DFT results

Hf₀.₇₅Zr₀.₂₅O₂ with the monoclinic P21/c structure, Ca acceptors on 6.25% of the cation sublattice, O-site vacancies (3.12%) providing charge compensation, stress-free, one quasi-random Hf23Zr7Ca2O62 cell
functional: r2SCAN+rVV10
average Born effective charge of Ca: 2.54 e
average Born effective charge of Hf: 5.10 e
average Born effective charge of Zr: 5.16 e
average Born effective charge of O: -2.56 e